bare anatase TiO2(101), reaction Ti* + 2 Zn(CH3)2(g) → [2 Zn in Ti's place]* + Ti(CH3)4(g) at a top Ti atom (originally bonded to 5 O), 1.55 nm² cell | ωB97M-V//r2SCAN+rVV10 (remark: not checked against measurements) | conversion energy ΔE_conv 3.24 eV